Calculated properties

Crystal & Case & Method & Atomic spin population (Voronoi partitioning) [electrons] \\
\hline
diamond cubic Si & W$_{Si}$ defect, charge 0, spin 1, about Td symmetry, nucleus: W with 4 Si at 2.44 to 2.45 Å, part of the defect and with the most spin & PBEsol on HSE06 geometries & 1.353 \\